Calculated properties

Crystal; Space group; Method; Volume [Å³ per atom]
HfRu₂In; Immm; r2SCAN; 16.6